At the PBEsol level, a supported Sn_4 cluster on a single layer of MoTe2 (most stable cluster geometry obtained, surface reaction not included) (remark: the same calculation in r2SCAN+rVV10 missed its lab check) shows an E_b/n relative to isolated adatoms (positive = attractive) of 1.44 eV, a detachment energy of one atom to an isolated adatom of 1.97 eV and a fragmentation energy into adsorbed clusters of 2 and 2 atoms of 2.16 eV.
At the rev-vdW-DF2 level, a 4-atom zinc cluster supported on monolayer HfS2 in the 1T phase (most stable cluster geometry obtained, surface reaction not included) (remark: the same calculation in r2SCAN+rVV10 missed its lab check) shows an E_b/n relative to isolated adatoms (positive = attractive) of 0.32 eV, a detachment energy of one atom to an isolated adatom of 0.47 eV, an excess energy per atom relative to the bulk metal of 0.62 eV, a binding energy per atom relative to free atoms (positive = bound) of 0.48 eV and a fragmentation energy into adsorbed clusters of 2 and 2 atoms of 1.01 eV.
At the r2SCAN+rVV10 level, a 3-atom magnesium nucleus on clean θ-TaN(0001) (Ta-terminated) (most stable cluster geometry obtained, surface reaction not included) (remark: this method missed its lab check; the program warned about an electronic state; the slab's magnetism may be an artefact) shows an E_b/n relative to isolated adatoms (positive = attractive) of -0.14 eV, a detachment energy of one atom to an isolated adatom of -0.17 eV, an excess energy per atom relative to the bulk metal of -0.69 eV and a binding energy per atom relative to free atoms (positive = bound) of 2.50 eV.
At the PBEsol level, Bi_6/CH3–Si(111) (one CH3 on each top-layer Si atom) (most stable cluster geometry obtained, surface reaction not included) (remark: the same calculation in r2SCAN+rVV10 missed its lab check) shows an E_b/n relative to isolated adatoms (positive = attractive) of 2.35 eV, a detachment energy of one atom to an isolated adatom of 2.92 eV, a binding energy per atom relative to free atoms (positive = bound) of 2.40 eV, a fragmentation energy into adsorbed clusters of 4 and 2 atoms of 1.51 eV and a fragmentation energy into adsorbed clusters of 3 and 3 atoms of 3.06 eV.
According to r2SCAN+rVV10, a 3-atom Nb cluster on the bare InP(110) surface (lowest-energy motif found, surface reactions not excluded) (remark: this method missed its lab check; may include a change of the surface itself; an atom lies within the surface; it reacts with the surface, and a lower structure may well be missing) has an E_b/n relative to isolated adatoms (positive = attractive) of 0.40 eV.
According to PBEsol, rhenium cluster containing 2 atoms, supported on platinum(111) (most stable cluster geometry obtained, surface reaction not included) (remark: the same calculation in r2SCAN+rVV10 missed its lab check) has an E_b/n relative to isolated adatoms (positive = attractive) of 0.58 eV, a detachment energy of one atom to an isolated adatom of 1.16 eV, an excess energy per atom relative to the bulk metal of 2.42 eV and a binding energy per atom relative to free atoms (positive = bound) of 6.37 eV.
According to r2SCAN+rVV10, a 2-atom magnesium cluster supported on monolayer PtSe2 in the 1T phase (most stable cluster geometry obtained, surface reaction not included) (remark: this method missed its lab check) has an E_b/n relative to isolated adatoms (positive = attractive) of -0.01 eV, a detachment energy of one atom to an isolated adatom of -0.01 eV, an excess energy per atom relative to the bulk metal of 0.83 eV and a binding energy per atom relative to free atoms (positive = bound) of 0.98 eV.
At the r2SCAN+rVV10 level, a 6-atom Mn cluster on α-cristobalite SiO2(101) at 4.9 F nm⁻² (most stable cluster geometry obtained, surface reaction not included) (remark: this method missed its lab check; rests on an intact structure that is metastable against reacting with the surface; its magnetic state differs between methods) shows an E_b/n relative to isolated adatoms (positive = attractive) of 1.33 eV, a detachment energy of one atom to an isolated adatom of 1.52 eV, a binding energy per atom relative to free atoms (positive = bound) of 1.48 eV, a fragmentation energy into adsorbed clusters of 4 and 2 atoms of 2.73 eV and a fragmentation energy into adsorbed clusters of 3 and 3 atoms of 2.84 eV.
According to rev-vdW-DF2, a cluster of 3 bismuth atoms on hydroxylated monoclinic HfO2(-111) with 2.3 terminal OH per nm² and 2.3 bridging OH per nm² (most stable cluster geometry obtained, surface reaction not included) (remark: the same calculation in r2SCAN+rVV10 missed its lab check) has an E_b/n relative to isolated adatoms (positive = attractive) of 1.29 eV, a detachment energy of one atom to an isolated adatom of 1.66 eV and a binding energy per atom relative to free atoms (positive = bound) of 2.09 eV.
At the rev-vdW-DF2 level, a cluster of 5 Ir atoms on the bare monoclinic ZrO2(-111) surface (most stable cluster geometry obtained, surface reaction not included) (remark: the same calculation in r2SCAN+rVV10 missed its lab check; rests on an intact structure that is metastable against reacting with the surface) shows an E_b/n relative to isolated adatoms (positive = attractive) of 2.03 eV, a detachment energy of one atom to an isolated adatom of 2.59 eV and a fragmentation energy into adsorbed clusters of 3 and 2 atoms of 2.88 eV.
At the rev-vdW-DF2 level, Fe6 cluster on defective freestanding 1L-MoS2, with 1 of every 16 top-face S atoms missing (most stable cluster geometry obtained, surface reaction not included) (remark: the same calculation in r2SCAN+rVV10 missed its lab check; each separated part has a vacancy of its own) shows an E_b/n relative to isolated adatoms (positive = attractive) of -0.17 eV and a detachment energy of one atom to an isolated adatom of -0.25 eV.
At the PBEsol level, a 2-atom bismuth cluster supported on monolayer SnS2 in the 1T phase (most stable cluster geometry obtained, surface reaction not included) (remark: the same calculation in r2SCAN+rVV10 missed its lab check; the intact adatom is only metastable) shows an E_b/n relative to isolated adatoms (positive = attractive) of 0.49 eV and a detachment energy of one atom to an isolated adatom of 0.97 eV.